GaLi6N4Sc (#199) by r²SCAN => formation energy -0.86 eV/atom
N5Zr4 (#87) by r²SCAN => bulk modulus 211 GPa
Ir2Ni3O18Pt3Rh4 (#143) by r2SCAN+U => volume 10.6 Å³/atom
Al4CuLi (#139) by phonons alone in r2SCAN, at 300 K => electronic mean free path ℓ at room temperature calculated with r²SCAN 12.8 nm
hafnium tetrafluoride (#139) by optB86b-vdW => formation energy -3.78 eV/atom [expt.: HfF4 (C2/c): formation enthalpy = -1931.8 kJ/mol (298 K)]
Cd2O3Zn (#36) by HSE06+D3 => volume 14.3 Å³/atom
MgNaScSe2Te (#166) by G0W0@r2SCAN => computed minimum direct G0W0 band gap without excitonic effects 2.30 eV
LiGa2Ge2 (I-42d), (100) surface by r²SCAN => specific surface energy 0.71 J m⁻²
F6Li3U (#63) by harmonic phonons (r2SCAN+U, with PBEsol+U's Born charges) => softest zone-centre optic mode frequency (r²SCAN+U, negative when imaginary) 51 cm^-1, max. phonon frequency at q = 0 (r2SCAN+U, without NAC) 632 cm^-1, r2SCAN+U frequency of the lowest cell-doubling zone-boundary phonon (imaginary modes listed as negative) 17 cm^-1, r2SCAN+U most negative phonon frequency (0 if no imaginary modes) 0 cm^-1, maximum phonon frequency ω_max calculated with r²SCAN+U 646 cm^-1, average vibrational frequency from r2SCAN with a Hubbard U correction 288 cm^-1
K2SnTe4Zn (#121), temperature: 300 by Boltzmann equation in the hybrid HSE06 => HSE06-BTE ⟨κ_l⟩ at room temperature 1.00 W/(m·K), min. principal κ_L (300 K, BTE, HSE06) 0.53 W/(m·K), max-to-min anisotropy ratio of the phonon thermal conductivity at room temperature from HSE06 BTE calculations 3.69, average phonon linewidth as a percentage of frequency at room temperature from a BTE calculation at the HSE06 level 3.50 %, fractional contribution of the wave-like channel to κ_ph at room temperature (BTE, HSE06 force constants) 8.00 %
AuCu2TaTe4 (#111) by HSE => computed bandgap 1.52 eV
Cs2GaORbS2 (#14), (010)-oriented surface by r²SCAN => specific surface energy 0.27 J m⁻²